Computed values

When Ti2PtAl3(100) surface (space group Cmmm) (9.5 Å film) is calculated with r²SCAN, the surface formation energy is 2.04 J m⁻².

We ran PET-MAD-S 1.6 (machine-learned potential) on Cd3Hg2S5 (space group Imm2) and found that its formation enthalpy is -0.59 eV per atom.

When Ti10NiSnSb4 (space group C2) is calculated with HSE, the average DOS within approximately ±0.4 eV of the Fermi level is 0.597 states/eV per atom.

When Co2Ag(10-10) surface (space group P-3m1) (6.8 Å film) is calculated with EAM (force field), the surface formation energy is 1.29 J m⁻².

We ran HSE on Nb4InTe4Se4(001) surface (space group F-43m) (5.5 Å film) (remark: doubtful: it includes the strain energy of another functional's geometry) and found that its surface formation energy is 0.30 J m⁻².

We ran r²SCAN on a neutral vacancy on the Al sublattice (V_Al) (site 3 of 3) in Ba2Ag3InAl4 (space group P-4m2) (30-atom cell, from the pure elements) and found that its E_f is 0.54 eV.

We ran r2SCAN+D3(BJ)+SOC on a neutral vacancy on the C sublattice (V_C) (site 1 of 2) in Hf5C3Sn2 (space group P-1) (30-atom cell) and found that its average DOS within approximately ±0.4 eV of the Fermi level is 0.338 states/eV per atom.

We ran r²SCAN on Mg2CdY3Cu3 (space group Amm2) and found that its formation enthalpy is -0.27 eV per atom.

When BeMg3S4 (space group I-42m) is calculated with r²SCAN, the conduction-band effective mass is 0.43 m₀.

We ran TM on an isolated sheet of CaGe2P2 (space group R-3m) (2 layers) and found that its average DOS within approximately ±0.2 eV of the Fermi level is 0.097 states/eV per atom.

When the (001) surface of AuAl8 (space group I4/mmm) (8.0 Å film) is calculated with GGA-PBEsol, the work function Φ is 4.45 eV.

When CaAuBi(110) surface (space group F-43m) (19.4 Å film) is calculated with DFT-LDA, the work function Φ is 3.38 eV.

When S at the O position (S_O) in BiGaO3 (space group R-3) (1 in 24) is calculated with GGA-PBEsol, the calculated largest gap near E_F is 2.672 eV and the calculated electronic gap between occupied and empty levels is 2.672 eV.

We ran GGA-PBEsol on Ga at the Al position (Ga_Al) (next to 8 Al, 3 Mo and 1 W) in WMo2Al8 (space group C2/m) (1 in 24) and found that its ΔE_sub is 0.16 eV.

We ran r²SCAN on SrCo2GeP (space group I4mm) and found that its average DOS within approximately ±0.4 eV of the Fermi level is 0.548 states/eV per atom.

We ran PBEsol+DMFT on 1T-VS2 (space group P-3m1) and found that its maximum long-time d-shell magnetic moment in the paramagnetic phase is 0.447 μ_B, its largest unscreened (instantaneous) d-shell local moment is 1.834 μ_B and its QP mass enhancement is 1.438.

We ran HSE on Nb2VMo5 (space group I4/mmm) and found that its bulk modulus is 250 GPa.

When hexagonal La2O3(10-11) surface (space group P-3m1) (11.8 Å film) is calculated with SevenNet-0 (machine-learned potential), the surface formation energy is 0.88 J m⁻².

When a neutral vacancy on the Pd sublattice (V_Pd) (site 2 of 5) in Y3TaPd12 (space group P4/mmm) (32-atom cell) is calculated with r²SCAN, the average outward displacement of the defect's nearest neighbors is -0.067 Å and the max. displacement of host atoms is 0.103 Å.

We ran HSE on ScAgZnAl(110) surface (space group F-43m) (6.8 Å film) and found that its average DOS within approximately ±0.2 eV of the Fermi level is 0.498 states/eV per atom.

We ran GGA-PBEsol on PdZnIn4(101) surface (space group P4/mmm) (11.1 Å film) and found that its work function Φ is 4.12 eV.

We ran DFT-LDA on I at the Se position (I_Se) in W3Se2Te4 (space group P-6m2) (1 in 8) (remark: doubtful: it includes the strain energy of another functional's geometry) and found that its ΔE_sub is 1.38 eV.

We ran HSE on MgCd2S3(10-10) surface (space group P-3m1) (9.8 Å film) and found that its calculated E_gap is 1.46 eV.

When substitutional Re (Re_Si) in Si (1 in 32) is calculated with GGA-PBEsol (remark: doubtful), the total magnetization of the cell is 0.330 μ_B and the max. atomic spin moment m_s is 0.234 μ_B.

When In4AlP4Sb(11-20) surface (space group Cm) (6.3 Å film) is calculated with HSE, the calculated E_gap is 1.03 eV.

When Zr at the Sc position (Zr_Sc) in Sc3Ir2CoSn3 (space group P-62m) (1 in 9) is calculated with GGA-PBEsol, the ΔE_sub is -0.02 eV.

We ran HSE on Ru at the Rh position (Ru_Rh) (site 2 of 3) in Sr2Rh4InAs3 (space group C222) (1 in 12) and found that its ΔE_sub is 0.28 eV.

When Ba2Y2AgAuTe6 (space group Amm2) is calculated with PET-OMat-S (machine-learned potential), the mean atomic volume is 32.9 Å³ per atom.

We ran GGA-PBEsol on the (101) surface of Zr4AuAs (space group P4/mcc) (8.4 Å film) and found that its calculated E_gap is 0.00 eV.

We ran r²SCAN on ZrTi5Ge3 (space group Amm2) and found that its formation enthalpy is -0.63 eV per atom.

We ran r²SCAN on B at the P position (B_P) (site 1 of 2) in La5P4S (space group C2/m) (1 in 12) and found that its average DOS within approximately ±0.4 eV of the Fermi level is 0.308 states/eV per atom.

We ran r²SCAN on RhCu5(010) surface (space group C2/m) (3.6 Å film) and found that its work function Φ is 4.83 eV.